DFT results

Crystal; Symmetry; System; Functional; Remark; Result
distorted form of the adsorbate-free c-TaN(100) surface; -; C atom (bonded to 2 H, C and S) of intact adsorbed EtSH, coverage = 0.65/nm2; RPBE ΔSCF on r2SCAN+rVV10 geometries; "not checked against measurements; the thin slab distorts; the surface is metastable, as it has a lower form; the slab is probably too thin, so it may be 0.4 eV off"; core-level C 1s binding-energy shift (relative to C bonded to 2 H, C and S in gaseous EtSH, after adding the adsorbate-free surface's work function) -2.10 eV
gas-phase dissociative ionization e⁻ + HfCp(NMe2)3 → Hf(NMe2)3⁺ + Cp + 2 e⁻; -; -; B2GP-PLYP-D3(BJ)//ωB97X-D3(BJ); not checked against measurements; 0 K thermochemical limit for the reaction 9.69 eV
quartz (SiO2); P3221; arsenic substituting for oxygen, charge +1, atom: O with 2 Si at 1.66 to 1.67 Å, 2.6 Å from the defect; PBEsol ΔSCF on r2SCAN geometries; "such values missed their lab check; the ground state's spin is unsure"; change in oxygen 1s binding energy from its perfect-crystal value 1.05 eV
low-density amorphous structure of InGaZnO4 at 4.75 grams per cubic centimetre; -; "O atom (bonded to 1 In, 1 Ga and 1 Zn; 2.72 Å from the defect) at an O vacancy (charge +2; the missing O was bonded to 1 In and 2 Ga; nearest metals In at 2.5 Å, Ga at 2.6 Å, Ga at 2.8 Å, Zn at 3.3 Å and Zn at 3.3 Å)"; r²SCAN; "not checked against measurements; a learned potential made the glass; without the cell's charged background, about 0.2 eV higher per unit of positive charge; with the core hole its sign may differ"; "O 1s binding energy shift without final-state effects, relative to the O average in the defect-free film 0.52 eV; initial-state chemical shift of the O 1s XPS binding energy from the same atom's defect-free value 0.32 eV"
zinc-blende InSb; F-43m; Ti on In's site; DD-RSH-CAM; "an unsure finite-size correction; spin-orbit coupling matters here, and is left out; less sure for a partly filled d or f shell; a charge may not be stable; this method missed its lab check"; "(1−/0) level relative to the valence band maximum 0.41 eV; (1−/0) level's depth below the conduction band minimum 0.03 eV"
diamond cubic Si; Fd-3m; Se on Si's site next to interstitial O, charge +2, Cs symmetry, atom: the defect's O, with 2 Si as neighbours; r²SCAN; -; Si-O-Si angle 155 °
Ru(0001), with a quarter layer of O in hcp hollows (2×2); -; Si atom (bonded to 4 Cl) of intact adsorbed SiCl4, coverage 0.99 per nm²; r2SCAN ΔSCF on r2SCAN+rVV10 geometries; "not checked against measurements; at best metastable, as a reacted form is lower"; "Si 2p3/2 CLS relative to Si coordinated to 4 Cl in an isolated SiCl4 molecule, with the pre-adsorption surface work function added -1.56 eV; initial-state component of the Si 2p3/2 XPS chemical shift with respect to Si coordinated by 4 Cl in gaseous SiCl4, after addition of the adsorbate-free substrate's work function 0.74 eV; final-state (FS) term of the Si 2p3/2 CLS (ref. Si bound to 4 Cl in SiCl4 gas, adsorbate-free surface WF added) -2.30 eV"
In1 Li2 Pd1; F-43m; r2SCAN-relaxed structure; HSE06 + Boltzmann transport with a constant mean free path; "the same calculation in r2SCAN missed its lab check; the mean Hall coefficient's sign depends on the scattering that is assumed"; weak-field ordinary Hall coefficient at 295 K -0.045 ×10⁻¹⁰ m³/C